Computed values

r2SCAN run on amorphous InGaZnO4, Zn atom (bonded to 5 O; 3.94 Å from the defect) at an O vacancy (charge 0; the missing O was bonded to 3 In and 1 Ga; nearest metals In at 1.8 Å, In at 2.0 Å, In at 2.2 Å, Ga at 2.4 Å and Ga at 3.3 Å) (remark: such values missed their lab check; a learned potential made the glass) finished: ⁶⁷Zn quadrupolar coupling constant C_Q = 29.3 MHz, EFG tensor asymmetry = 0.57